Calculated properties

Al2CS (R3m) by r²SCAN+D3(BJ) → electron effective mass 0.33 m_e
Cd3SeTe2 (Cm), +0.5% uniaxial strain along [001] by DFT-PBEsol (remark: doubtful: the differences between the cells may be largely numerical noise or rounding) → electron effective mass 0.05 m_e
ordered Sn0.2Si0.8C (Imm2) by GFN1-xTB (tight binding) (remark: doubtful) → electron effective mass 0.44 m_e
AlC2Nb (P63mc) by optB88-vdW → electron effective mass 0.33 m_e
ordered Sc0.8Al0.1In0.1N (R-3m) by DFT-PBE → electron effective mass 0.32 m_e
ordered In0.5Ga1.5O3 (Cm), under biaxial strain of +3.6% in the (100) plane by DFT-PBE → electron effective mass 0.18 m_e
Cl2INa3 (P-3m1) by MS2 → electron effective mass 0.40 m_e
Sr2TiSnO6 (Fm-3m) by DFT-PBEsol (remark: doubtful) → electron effective mass 2.95 m_e
magnesium chromate(VI) (Cmcm), uniaxial [001] strain of +1% by DFT-PBEsol → electron effective mass 2.66 m_e
AlB2N3 (P63/mmc) by PBE+D3(BJ) → electron effective mass 0.73 m_e
ScInN2 (P3m1), at 5 GPa by revPBE → electron effective mass 0.22 m_e
alpha-cesium fluorosulfinate (Pnma) by DFT-PBEsol (remark: doubtful: the k-points may have missed a band edge, or a crossing of bands) → electron effective mass 4.40 m_e
B4SbP3 (P-43m), +2% biaxial strain in the (110) plane by GFN1-xTB (tight binding) → electron effective mass 0.54 m_e
Li2Nb4O11 (C2/m) by DFT-PBEsol (remark: doubtful) → electron effective mass 1.37 m_e
Ge2O6Ti (C2) by MS2 → electron effective mass 1.23 m_e
zirconium orthosilicate (P2) by DFT-PBEsol → electron effective mass 1.86 m_e